Calculated properties

r2SCAN meta-GGA gives MgZn₂SSe₂ (Imm2, #44) an arithmetic mean of the Voigt and Reuss shear moduli of 26.07 GPa, a polycrystalline Young's modulus (Hill) of 68.75 GPa, a Hill-averaged Poisson ratio of 0.319, a longitudinal sound velocity vl (polycrystalline) of 4.828 km/s and a vt (polycrystal) of 2.491 km/s.
PET-OMat-S (machine-learned potential) predicts that WCu8 (I4/mmm) has an arithmetic mean of the Voigt and Reuss shear moduli of 44.36 GPa, a polycrystalline Young's modulus (Hill) of 121.8 GPa, an elastic constant C11 of 203.2 GPa, an elastic constant C12 of 124.7 GPa, an elastic constant C13 of 154.0 GPa and an elastic constant C33 of 166.0 GPa.
MACE-MPA-0 (machine-learned potential) predicts that Sc2Pt6B (Fm-3m) (remark: doubtful: the cell is unstable against strain in DFT) has an arithmetic mean of the Voigt and Reuss shear moduli of 48.47 GPa, a polycrystalline Young's modulus (Hill) of 134.9 GPa, an elastic constant C11 of 293.5 GPa, an elastic constant C12 of 164.2 GPa, an elastic constant C44 of 39.93 GPa and a Hill-averaged Poisson ratio of 0.392.
PET-MAD-S 1.6+D3(BJ) (machine-learned potential) gives BiSF (Pnma, #62) an arithmetic mean of the Voigt and Reuss shear moduli of 33.20 GPa, a polycrystalline Young's modulus (Hill) of 79.22 GPa, a Hill-averaged Poisson ratio of 0.193, a longitudinal sound velocity vl (polycrystalline) of 3.370 km/s, a vt (polycrystal) of 2.078 km/s and a ΘD (elastic) of 257.0 K.
PET-OMat-S+D3(BJ) (machine-learned potential) gives LiTaIrAl (F4̄3m, #216) an arithmetic mean of the Voigt and Reuss shear moduli of 107.0 GPa, a polycrystalline Young's modulus (Hill) of 270.6 GPa, an elastic constant C11 of 282.5 GPa, an elastic constant C12 of 146.7 GPa, an elastic constant C44 of 145.0 GPa and a Hill-averaged Poisson ratio of 0.265.
MACE-MPA-0 (machine-learned potential) gives MgPdO3 (P63/mmc) an arithmetic mean of the Voigt and Reuss shear moduli of 14.52 GPa, a polycrystalline Young's modulus (Hill) of 41.35 GPa and a Hill-averaged Poisson ratio of 0.424.
PET-MAD-S 1.6 (machine-learned potential) predicts that PbSn₂HgSe₄ (Cmmm, #65) has an arithmetic mean of the Voigt and Reuss shear moduli of 19.85 GPa, a polycrystalline Young's modulus (Hill) of 52.89 GPa, a Hill-averaged Poisson ratio of 0.333, a longitudinal sound velocity vl (polycrystalline) of 3.264 km/s, a vt (polycrystal) of 1.635 km/s and a ΘD (elastic) of 182.3 K.
r2SCAN meta-GGA predicts that TiMnCoSn (F4̄3m, #216) has an arithmetic mean of the Voigt and Reuss shear moduli of 116.4 GPa, a polycrystalline Young's modulus (Hill) of 291.3 GPa, an elastic constant C11 of 344.3 GPa, an elastic constant C12 of 120.3 GPa and an elastic constant C44 of 119.5 GPa.